Calculated properties

## 4H-SiC (P63mc), vanadium (V, which isn't a vacancy) on Si's site next to interstitial H, on the quasi-cubic site of Si, net spin 1 μB at charge +1 and 2 μB at charge 0
DFT-HSE06 results
remark: such values missed their lab check
energy released on relaxing charge state +1 from the equilibrium geometry of charge state 0 to its own: 0.50 eV
electron–phonon coupling strength (Huang–Rhys factor) in charge state +1, from the geometry of charge state 0: 14
effective phonon energy ħΩ in charge state +1, along the +1/0 configuration coordinate: 32 meV
energy released on relaxing charge state 0 from the equilibrium geometry of charge state +1 to its own: 0.53 eV
electron–phonon coupling strength (Huang–Rhys factor) in charge state 0, from the geometry of charge state +1: 16
effective phonon energy ħΩ in charge state 0, along the +1/0 configuration coordinate: 29 meV